Simulation summary

Within SevenNet-l3i5 (machine-learned potential), TiVC2 (#194) is found to have a volume of 9.6 A^3/atom.
NbRh3In2 (#123) was studied in DFT-r2SCAN, where its volume equals 16.2 A^3/atom.
Within PET-OMat-S (machine-learned potential), Nb2NiAl3 (P63/mmc) is found to have a volume of 15.0 A^3/atom.
Within SevenNet-0 (machine-learned potential), Ba2LiAgCu2As4 (#115) is found to have a volume of 21.6 A^3/atom.